Q: What does HSE06 hybrid DFT give for Ag3AuCu2Ga4 (Amm2, orthorhombic) (remark: doubtful: it includes the strain energy of another functional's geometry)?
A: The ΔE_mix vs. I4mm Ag2CuGa2 and I4mm Au2CuGa2 is -5.509 meV/atom.

Q: What does DFT-LDA give for a Te atom occupying a Ti lattice site (Te_Ti) in TiS2 (titanium(IV) sulfide) (I41/amd, tetragonal) (1/8 substitution) (remark: doubtful: it includes the strain energy of another functional's geometry)?
A: The substitutional energy is 4.4 eV.

Q: What does MACE-MPA-0 (machine-learned potential) give for Sc6CoNiIn4 (I4/mmm)?
A: The Voigt–Reuss–Hill shear modulus is 36.96 GPa, the Young's modulus E in the Hill approximation is 95.03 GPa, the maximum zone-centre phonon frequency ω_max of the modelled cell is 223.7 1/cm, the ΔE_mix vs. P4/mmm Sc3CoIn2 and P4/mmm Sc3NiIn2 is 0.047 meV/atom, the ν_VRH is 0.285 and the longitudinal wave speed cL in a polycrystal is 4.607 km/s.

Q: What does HSE06 hybrid DFT give for Hf2ZnC(11-20) (R-3m, rhombohedral) (4.9 Å slab) (remark: doubtful: it includes the strain energy of another functional's geometry)?
A: The surface energy is 2.5 J m⁻².

Q: What does HSE06 hybrid DFT give for Ti2NbSi6(001) (C222, orthorhombic) (6.6 Å slab) (remark: doubtful: it includes the strain energy of another functional's geometry)?
A: The surface energy is 2.3 J m⁻².

Q: What does DFT (PBEsol) give for the (010) surface of V9Cu (Cmmm) (4.0 Å film)?
A: The E_vac − EF is 4.5 eV.

Q: What does BLYP+U give for rock-salt neodymium monophosphide(001) (8.7 Å slab) (remark: doubtful: the run may have ended in a false, metastable or unconverged electronic or spin state)?
A: The magnetization M is 1.6 Bohr magnetons per atom.

Q: What does rVV10 give for a neutral In vacancy (site 4 of 8) in In8Te3Se4S (P3m1) (48-atom cell, from the pure elements)?
A: The E_f is 2.5 eV.